Simulation summary

HCOOH* dissociation to CHOH* + O* on CO/Mo(110) with 10.7 CO species/nm², lateral cell area: 1.12 nm²; harmonic transition-state theory on optB88-vdW//rev-vdW-DF2 (remark: the same calculation in rev-vdW-DF2 missed its lab check on clean surfaces' barriers; any barrier to entering the layer is left out); log10 of the reaction probability per collision from the gas (300 °C, if the layer doesn't block it): -6.5
reaction Zn(C2H5)2* → Zn(C2H5)* + C2H5* on Ru(0001) precovered with 3.1 Me-amd per nm², 1.59 nm² cell, Me-amd: N,N'-dimethylacetamidinate; harmonic transition-state theory on RPBE//rev-vdW-DF2 (remark: any barrier to entering the layer is left out; may be too fast, as any rise to the separated fragments isn't counted); log10 of the reaction probability per collision from the gas (300 °C, if the layer doesn't block it): -25.7